First-principles data

LDA on r2SCAN+rVV10 geometries predicts that a substrate-free HfO2 film 6 cation layers thick, cut parallel to the (-111) plane of the monoclinic P21/c crystal (clean surface) (remark: not checked against measurements) has an E_surf (mean of both faces) of 1.40 J m-2, an E − E(bulk monoclinic P21/c) of 316.0 meV per cation and an absolute vacuum-level difference between the two surfaces of 0.00 eV.

RPBE//rev-vdW-DF2 gives MoSi2(213) surface (I4/mmm) (axes: 3.2 × 3.2 × 7.9 Å) (remark: not checked against measurements) an E_surf of 2.20 J m-2.

r2SCAN+rVV10 on rescaled PBEsol geometries predicts that the (4 3 -1) face of W (Im-3m) (miscut from (110), without reconstruction) (remark: not checked against measurements) has an E_surf of 4.12 J m-2.

one-shot HSE06 on r2SCAN+rVV10 orbitals and geometries gives a freestanding (0001)-oriented α-Ga2O3 (corundum structure, R-3c) film 6 cation layers thick (indices defined for lattice constants 5.0, 5.0, 13.4 Å, nothing adsorbed) (remark: not checked against measurements) an E_surf (mean of both faces) of 1.06 J m-2, an energy relative to the bulk β (C2/m) phase of 311.4 meV per cation and an energy of the crystal that it was cut from relative to the bulk β (C2/m) phase of 72.4 meV per cation.